DFT results

Formula, Space group, Case, Functional, Result
tetragonal Cu2ScY, "P4/mmm, no. 123", -, DFT-HSE06, second-order elastic constant C13 55.86 GPa; second-order elastic constant C33 129.1 GPa; second-order elastic constant C44 35.63 GPa; isotropic Poisson ratio (VRH) 0.296; longitudinal wave speed cL in a polycrystal 4.707 km s⁻¹; polycrystalline transverse sound velocity 2.531 km s⁻¹
hexagonal CaS2Y, "P6_3/mmc, no. 194", -, DFT-PBEsol, ρ(300 K) 25.4 μΩ cm
orthorhombic Ge2O8TiZr, "Immm, no. 71", -, DFT-HSE06, calculated minimum direct band gap 3.092 eV
rhombohedral CSbZr6, "R-3, no. 148", on the lattice of Ti6CSb, DFT-HSE06, "near-Fermi-level density of states (DOS, window half-width ≈ 0.2 eV) 0.600 states/eV per atom"